Computed values

According to PBEsol+D3, Rb2SiF6 [Fm-3m] has a calculated minimum direct energy gap of 7.511 eV.
At the r2SCAN level, ordered Sn0.5Si0.5O2 [Pmma, orthorhombic] shows a calculated VBM–CBM gap of 3.06 eV.
At the PET-OMat-S (machine-learned potential) level, TiVGe2 [Pmm2, orthorhombic] shows a heat of formation of -0.30 eV per atom.
At the HSE06@PBE level, PdSe2O5 [C2/c] (-3% biaxial strain in the (010) plane, other dimensions held) shows a calculated minimum direct energy gap of 2.402 eV.
At the PET-MAD-S 1.6 (machine-learned potential) level, ordered HgSe0.5Te0.5 [P3m1, trigonal] shows a wavenumber of the lowest-lying optical phonon at the Brillouin zone centre (negative if imaginary) of 18.76 1/cm.
At the RPBE level, alpha-Sn [Fd-3m, cubic] (+1% biaxial strain in (111), no Poisson relaxation) shows an electronic density of states near the Fermi level (within about 0.2 eV) of 0.047 states/eV per atom.
According to PBE, Fe2Co3Au3 [Pmmm, orthorhombic] (P = 4 GPa) has a volume of 13.6 Å^3/atom.
According to PBE, TiMo2NiGe8 [Pm] (-3% biaxial strain in the (010) plane) has a maximum distance from Ti to its first-shell neighbors of 2.706 Å and a lattice strain perpendicular to the (010) planes of 2.329 %.
According to WC, a sheet of GaTe (+1.5% biaxial strain in its plane) has a direction-averaged hole mass mh (harmonic mean) of 1.492 m_e.
At the SevenNet-0 (machine-learned potential) level, Fe2CoNi5 [Pmmm, orthorhombic] ((100) biaxial strain, ε = -2.4%) shows an energy difference ΔE with respect to the unstrained lattice of 6.151 meV per atom and an average in-plane normal stress (+ tensile, − compressive) of -3.729 GPa.
At the PBEsol level, MnCd2S3 [I-4m2, tetragonal] (in the MnHg2S3 lattice) shows a mean nearest-neighbour (NN) spacing of 2.447 Å and a mean bond length between the Cd site and its 4 nearest neighbours of 2.527 Å.
According to PBE, a two-dimensional structure of SnO (uniaxial strain εxx = +1%, x ∥ shortest lattice vector) has a calculated VBM–CBM gap of 2.94 eV.
At the PBE+U level, K3CoV2O8 [C2/m, monoclinic] shows a lattice parameter a of 9.831 Å, a unit-cell edge length b of 5.804 Å, a c-axis lattice parameter of 7.529 Å and a lattice parameter β (conventional cell) of 92.00 °.
At the PBE level, Pb2BiPO6 [P4/mmm, tetragonal] (remark: doubtful: it includes the strain energy of another functional's geometry) shows a heat of formation of -0.96 eV per atom.
According to r²SCAN+rVV10, TaWMo2C4 [P3m1, trigonal] (in the TaWMo2N4 lattice) has an electronic density of states near the Fermi level (within about 0.2 eV) of 0.327 states/eV per atom.
According to HSE06@PBE, BiSbO4 [P-1] (at 5 GPa) has a calculated VBM–CBM gap of 3.38 eV.